Formula & Symmetry & Method & D(E) averaged from about 0.4 eV below to about 0.4 eV above E$_F$ [states/eV per atom] & Electron spin polarization in an energy window around E$_F$ [%] & Largest local spin magnetic moment μ$_{spin}$ [μ_B] \\
\hline
V$_9$W$_4$ & R$\bar{3}$m & DFT-PBEsol & 0.868 & 0.48 & 0.172 \\